Computed values

At the r2SCAN+rVV10 level, BCl3 adsorbed on OH-terminated amorphous Ta2O5 (4.7 OH nm⁻²) (adsorbed as the whole molecule, 0.79 per square nanometre) (remark: one small patch, and a learned potential made the glass; the surface is metastable, as it has a lower form) shows a shortest B-O bond length between adsorbate and surface of 1.47 Å, a smallest H-acceptor separation among surface-donated O-H···Cl hydrogen bonds of 2.10 Å and a largest change in d(B–Cl) from the free to the adsorbed molecule of 0.183 Å.